DFT results

Compound & Symmetry & Functional & Modulus of rigidity (G) [GPa] & Modulus of elasticity [GPa] \\
\hline
CuGa2AsSe2 & #119 & r²SCAN+rVV10 & 36 & 93 \\
stannite Cu2ZnSiTe4 & - & r²SCAN+rVV10 & 28 & 73 \\
sarcopside-type nickel orthophosphate & #14 & r²SCAN+U+rVV10 & 65 & 164 \\
Sb2TeSe2 & #166 & r²SCAN+rVV10 & 21 & 53 \\
Si2Se & #63 & r²SCAN+rVV10 & 27 & 67 \\
Ba3FeSbO7 & #107 & r²SCAN+U & 56 & 143 \\
K3FeAs2O6 & #164 & r²SCAN+U & 35 & 87 \\
KBa4B3N6 & Im-3m & r2SCAN & 31 & 80 \\
KBaBiO4 & P4/nmm & r2SCAN & 38 & 96 \\
Pd-Au-In compound PdAu3In & #63 & r2SCAN & 31 & 86 \\
zirconium selenide (ZrSe5) & #63 & r²SCAN+rVV10 & 14 & 36 \\
niobium vanadium oxide (NbV2O6) & #1 & r2SCAN & 64 & 169 \\